MnCo2Sn [Fm-3m] by r2SCAN+rVV10 => mean density of states in a window of roughly ±0.4 eV centred on EF 0.535 states/eV per atom, spin polarization near the Fermi level 4.44 %, largest on-site spin moment 3.432 μB [experimental value: ordered moment = 3.6 μB (L2_1, for Mn)]
monoclinic LaY5Sb6 [C2/m, No. 12], (010) slab, 6.5-Å-thick slab by LDA => mean density of states in a window of roughly ±0.2 eV centred on EF 0.632 states/eV per atom
tetragonal Li2CrF6 [P4_2/mnm, No. 136], Zn-for-Li substitution (ZnLi), 1 out of 8 by r2SCAN+rVV10 => energy of substitution 0.42 eV
orthorhombic Ta6Mo5Co [Immm, No. 71] by PBEsol => lowest Γ-point phonon frequency excluding acoustic modes (imaginary reported as negative) 108.0 cm⁻¹
rhombohedral HfSeH2 [R3m, No. 160] by HSE06 => computed maximum bandgap in the neighbourhood of the Fermi energy 1.240 eV, computed energy separation between the highest filled and lowest empty states 1.240 eV
Fr3FeF6 [Fm-3m], Mn substituting for Fe, 1 in 4 by r2SCAN => lattice parameter a 9.626 Å, average bond length at the dopant site (6 nearest neighbors) 1.941 Å, change in cell volume per atom -0.276 %
rhombohedral La2FeSnO6 [R-3, No. 148], (11-20) slab, 5.8-Å-thick slab by PET-OMat-S (machine-learned potential) (remark: not the ground state) => E_surf 0.76 J m-2
monoclinic Hf2ZrNi2Si3 [C2/m, No. 12], Ga-for-Si substitution (GaSi) (next to 1 Hf, 3 Ni, 1 Si and 4 Zr), 16.7% Ga-doped by WC => mean density of states in a window of roughly ±0.4 eV centred on EF 0.603 states/eV per atom